DFT results

At the HSE level, a neutral In-on-Rh antisite (In_Rh) in Zr₂Rh₂In in P4/mbm (30-site supercell, all Δμ = 0 relative to the elemental phases) (remark: doubtful: it includes the strain energy of another functional's geometry) shows an E_f of 1.5 eV.